HSE06 + Boltzmann transport with a constant mean free path predicts that LuAgPb in P-62m (r2SCAN structure) (remark: not checked against measurements) has a transverse orbital magnetoresistance Δρ/ρ at Bλ = 100 T nm (averaged over three axes) of 2.6 %, a transverse orbital magnetoresistance Δρ/ρ at Bλ = 1000 T nm (averaged over three axes) of 100 %, a longitudinal orbital MR (three-axis average, field × mean free path = 100 T nm) of 0.71 % and a longitudinal orbital MR (three-axis average, field × mean free path = 1000 T nm) of 15 %.

LAK on r2SCAN geometries predicts that an O atom (bonded to 1 In, 1 Ga and 1 Zn; 3.05 Å from the defect) at interstitial H (charge -1; as H on metal; nearest metals In at 1.9 Å, In at 2.3 Å, Ga at 3.2 Å, In at 3.2 Å and In at 3.3 Å) in low-density amorphous InGaZnO₄ (5.53 g/cm³) (remark: such values missed their lab check; a learned potential made the glass; usually not the lowest form at this charge) has a ¹⁷O quadrupolar coupling constant C_Q of 4.78 MHz.

B2GP-PLYP-D3(BJ)//ωB97X-D3(BJ) predicts that the gas-phase dissociative ionization e⁻ + TiF4(NHMe2) → TiF4⁺ + HNMe2 + 2 e⁻ (remark: not checked against measurements) has a thermodynamic threshold energy at 0 K of 15.41 eV.

PBEsol (partly with r2SCAN force constants) + T-matrix and Boltzmann transport predicts that In on Ga's site in wurtzite GaN in P63mc (neutral, 1e20 defects/cm³) (remark: the same calculation in r2SCAN missed its lab check) has a mean phonon-defect scattering rate at 1 THz (force-constant perturbation only) of 0.014 ns⁻¹, a mean phonon-defect scattering rate at 1.5 THz (force-constant perturbation only) of 0.074 ns⁻¹, a mean phonon-defect scattering rate at 2 THz (force-constant perturbation only) of 0.27 ns⁻¹, a mean phonon-defect scattering rate at 3 THz (force-constant perturbation only) of 2.4 ns⁻¹, a mean phonon-defect scattering rate at 4 THz (force-constant perturbation only) of 26 ns⁻¹ and a mean phonon-defect scattering rate at 6 THz (force-constant perturbation only) of 9.5 ns⁻¹.

r2SCAN predicts that the O-doped coincidence interface between Ru(0001) and Ti(0001) (lowest-energy interstice, 1 solute/1.01 nm², 16:13 surface cells, 13.9° twist, 2.2% and 2.2% strain in Ti) (remark: not checked against measurements; an idealized interface, with no sites tried inside the Ti; a lower structure may exist) has an E_seg relative to an interstitial site in bulk Ru (negative if bound) of -6.03 eV.

r2SCAN+rVV10 predicts that the band of the umbrella of GeH3 bonded to Si (2 modes per cell) at the reacting site after the step Ge2H6(g) → GeH3* + GeH3* (at the two atoms of one dimer (bare Si and bare Si)) on otherwise hydrogen-saturated 2×1 silicon (001) surface (supercell cross-section 2.4 nm²) (remark: the product may have lower forms) has a harmonic band position averaged over modes with intensities as weights of 772 cm-1 and a harmonic frequency of the deuterated isotopologue (D replacing H) of 554 cm-1.

PBEsol ΔSCF on r2SCAN+rVV10 geometries gives a Cl atom (bonded to Mo, and to Ir of the surface; Cl-Mo 2.41 Å, Cl-surface Ir 2.39 Å; one of 2 alike) of intact adsorbed MoCl5 on bare Ir(111) (coverage 0.98 per nm²) (remark: its lab check passed, but had no case like this; may be in another magnetic state) a BE(Cl 2p3/2) relative to the Fermi edge with single-line experimental calibration of 198.44 eV.

r2SCAN+rVV10//rev-vdW-DF2 predicts that SiHCH₃ adsorbed at the Si-terminated (011) face of MnP-structured RhSi, with axes b < a < c (remark: the same calculation in rev-vdW-DF2 missed its lab check) has a reaction energy to form it from the gases CH₄, SiH₄ and H₂ of -0.88 eV.

transition-state theory on rev-vdW-DF2//r2SCAN+rVV10 gives the reaction Hf(NMe2)4 → Hf(NMe2)3* + NMe2* (Hf(NMe2)4 = tetrakis(dimethylamido)hafnium) at a full inhibitor layer of 1,3-dimethylimidazol-2-ylidene (bound by IMe → C5H7N2* + ½ H2; 3.4 per nm²), less one molecule per cell, on bare Cu(111) surface (lateral cell area 1.48 nm², under 10 Pa of gas) (remark: not checked against measurements; the inhibitors move aside, over an unknown barrier; the product can fall back, so it assumes a further step that takes 1 s; with estimated vibrations) a log10 of the net turnover frequency in s⁻¹ at 150 °C, neglecting competing reactions of -38.6, a log10 of the net turnover frequency in s⁻¹ at 250 °C, neglecting competing reactions of -34.7 and a log10 of the net turnover frequency in s⁻¹ at 350 °C, neglecting competing reactions of -32.1.

transition-state theory on rev-vdW-DF2//r2SCAN+rVV10 predicts that bis(ethylcyclopentadienyl)ruthenium adsorbed on a full inhibitor layer of dichlorodimethylsilane (bound by SiMe2Cl2 + H* → SiC2H6Cl* + HCl; 2.8 per nm²), less one molecule per cell, on a-SiO₂ (4.1 OH/nm²) (lateral cell area 1.45 nm², under 10 Pa of gas) (remark: not checked against measurements; one patch of a glass that a learned potential made; the slab has a lower form; with estimated vibrations) has a log10 of the equilibrium fractional coverage by the intact molecule at 250 °C, ignoring reactions of -8.0.

B3LYP-D4/C-PCM with 12 explicit outer waters gives the CoCl₄²⁻ ion in water solution (tetrahedral, quartet) an average bond distance r(Co–Cl) of 2.319 Å, a number of hydrogen bonds donated to outer-sphere water molecules of 0.00 and a hydrogen-bond number N_HB (donor: outer waters, acceptor: solute) of 9.

r2SCAN+rVV10 gives Si substituting for Sn in free-standing monolayer 1T-SnS₂ (remark: such values missed their lab check) an E(0/2+) - E_VBM of -0.05 eV, an E_CBM - E(0/2+) of 2.00 eV and a vacuum-referenced (+2/0) charge transition level of -7.16 eV.

r2SCAN+rVV10 gives SiMeCl3 adsorbed on fluorinated α-Al2O3(0001), with 15.3 bridging F per nm² (coverage 0.73 per nm², intact) a Bader net charge on the adsorbed molecule or its fragments of 0.02 e and a VL shift upon adsorption of 0.18 eV.

ωB97M-V//ωB97X-D3(BJ) gives the gas-phase dissociative ionization e⁻ + Mo(iPr)Cl5 → Mo(iPr)Cl4 + Cl⁺ + 2 e⁻ (remark: not checked against measurements) a thermodynamic threshold energy at 0 K of 14.35 eV.

HSE06 gives the point defect Moᵢ in carbon in No. 227 (remark: a lower state may be missing; not converged with the cell's size; this method missed its lab check on levels) an emission linewidth at 300 K for electron capture by the +1 charge state of 0.51 eV.

LAK on r2SCAN geometries gives an In atom (bonded to 5 O at 2.06 to 2.25 Å) in amorphous In2O3 (defect-free, quenched sample 3) (remark: such values missed their lab check, which had only other elements; a learned potential made the glass) a ¹¹⁵In quadrupolar coupling constant C_Q of 294 MHz.

ωB97M-V//ωB97X-D3(BJ) predicts that the gas-phase dissociative ionization e⁻ + ZnCl → Zn⁺ + Cl + 2 e⁻ (remark: not checked against measurements) has a thermodynamic threshold energy at 0 K of 11.55 eV.

RPBE//rev-vdW-DF2 gives Ta((CH3)3CN)(N(CH3)2)3 adsorbed on Al-terminated Al3Ta(110) (remark: the same calculation in rev-vdW-DF2 missed its lab check) a ΔE_ads (negative for stable adsorption) of 0.32 eV and an energy of formation from Ta(s), CH₄(g), NH₃(g) and H₂(g) of 10.24 eV.

scalar-relativistic r2SCAN predicts that an isolated pair of neutral Co and Tl atoms (lowest electronic state found, spin-unrestricted) (remark: spin-contaminated, so the true ground state's may differ) has a 2M_S at R = 1.5 Å of 0.00.

B2GP-PLYP-D3(BJ)//ωB97X-D3(BJ) predicts that the gas-phase dissociative ionization e⁻ + LaH(NHMe)2 → La(NHMe)2 + H⁺ + 2 e⁻ (remark: not checked against measurements) has a thermodynamic threshold energy at 0 K of 16.36 eV.

r2SCAN-D4//ωB97X-D3(BJ) gives gaseous Ge(OEt)3 (name: triethoxogermanium) (remark: not checked against measurements) a vertical IP of 7.81 eV, an adiabatic ionisation energy of 6.80 eV, a vertical electron affinity (VEA) of 1.45 eV, an adiabatic electron affinity of 2.48 eV and an anion VDE of 3.15 eV.

scalar-relativistic LDA predicts that an isolated pair of neutral Tl and Pb atoms (lowest electronic state found, relative to the separate atoms) (remark: not checked against measurements; lacks spin-orbit coupling, which matters here) has a pair potential V(r) at r = 2 Å of 3.705 eV, a pair potential V(r) at r = 2.2 Å of 0.260 eV, a pair potential V(r) at r = 2.4 Å of -1.400 eV and a pair potential V(r) at r = 2.6 Å of -2.159 eV.

ωB97M-V//ωB97X-D3(BJ) gives the gas-phase dissociative electron attachment e⁻ + GaMe(nBu) → GaMe + nBu⁻ (remark: not checked against measurements) a thermodynamic threshold energy at 0 K of 1.22 eV.

HISS gives Br on O's site in monoclinic HfO2 in P21/c (on the O site with 3 Hf neighbours at a mean 2.08 Å, net spin 1 μB at charge +4 and 0 μB at charge +3) (remark: it has rearranged away from the named sites; one charge is never the lowest (negative U); such values missed their lab check) an emission linewidth at 0 K for electron capture by the +4 charge state of 0.52 eV.